Fe3V(PO4)4 (space group Pm) was studied in r2SCAN+U shifted to the HSE06 gap, where its refractive index at long wavelengths equals 1.85, its electronic permittivity equals 3.43, its refractive index at 589 nm equals 1.93, its birefringence at long wavelengths equals 0.057, its birefringence at 589 nm equals 0.042 and its onset of direct absorption at 1 per μm equals 2.49 eV.
Within r²SCAN, Ba2AuGa3Ge4 (space group P-4m2) is found to have a states at the Fermi level of 0.33 per eV per atom.
Within r²SCAN, orthorhombic Sc₃Cu₄Ge₂Si₂ (space group Immm, No. 71) is found to have a unscreened plasma energy of free electrons of 3.13 eV, a least unscreened plasma energy over polarisations of 2.40 eV, a lowest plasmon of 16.13 eV, a sunlight absorbed by an opaque piece of 48 %, a daylight through a 10 nm film of 20 % and a width of hyperbolic range of 0.00 eV.
monoclinic K₂Pb₂TeS₂ (space group C2/m, No. 12) was studied in r2SCAN+rVV10, where its distance to the next valence band equals 0.19 eV.
Within r²SCAN, sillimanite-type lithium zinc fluorosulfate is found to have an elastic constant (C44) of 47.0 GPa, an elastic constant (C55) of 32.2 GPa and an elastic constant (C66) of 31.6 GPa.
Within r2SCAN+rVV10 shifted to the HSE06 gap, monoclinic TlAg₂ReBr₈ (space group P2/m, No. 10) is found to have a refractive index at long wavelengths of 3.32, an electronic permittivity of 11.0, a refractive index at 589 nm of 1.83, a birefringence at long wavelengths of 1.401, a birefringence at 589 nm of 1.259 and an onset of direct absorption at 1 per μm of 0.60 eV.
Within r2SCAN+rVV10, orthorhombic CsAg₂Cl₃ (space group Immm, No. 71) is found to have a mean Bader basin volume (Cs) of 36.9 Å³, a mean Bader basin volume (Ag) of 21.6 Å³ and a mean Bader basin volume (Cl) of 28.3 Å³.
Th2PON (space group P3m1) was studied in r²SCAN, where its electron mass (in the ab plane) equals 1.1 m_e and its electron mass (along c) equals 1.2 m_e.
rhombohedral Cd₂ZnPuO₆ (space group R3, No. 146) was studied in r²SCAN, where its bulk over shear modulus equals 3.58, its longitudinal sound speed equals 4.78 km/s, its transverse sound speed equals 2.16 km/s, its mean sound speed equals 2.43 km/s, its Debye temperature equals 311 K and its minimum lattice thermal conductivity equals 0.93 W/(m K).
hexagonal Mo₂Fe₃Co (space group P6₃/mmc, No. 194) was studied in r²SCAN, where its electrons per atom (filled shells, Mo 4d) equals 5.4, its band centre from the Fermi level (filled shells, Mo 4d) equals -2.41 eV, its electrons per atom (filled shells, Fe 3d) equals 6.7, its band centre from the Fermi level (filled shells, Fe 3d) equals -2.86 eV, its electrons per atom (filled shells, Co 3d) equals 7.7 and its band centre from the Fermi level (filled shells, Co 3d) equals -2.82 eV.
monoclinic Th(C₂O₄)₂·4H₂O (space group C2/c, No. 15) was studied in r2SCAN+rVV10, where its elastic constant (C44) equals 12.0 GPa, its elastic constant (C55) equals 35.9 GPa, its elastic constant (C66) equals 13.0 GPa, its elastic constant (C15) equals 7.5 GPa, its elastic constant (C25) equals -3.6 GPa and its elastic constant (C35) equals 11.2 GPa.
Within r²SCAN, TiCuGa (space group Imma) is found to have a states at the Fermi level per eV per atom of its element (Ti 3d) of 0.89, a states at the Fermi level per eV per atom of its element (Cu 3d) of 0.13, a states at the Fermi level per eV per atom of its element (Ga 4s) of 0.033 and a states at the Fermi level per eV per atom of its element (Ga 4p) of 0.23.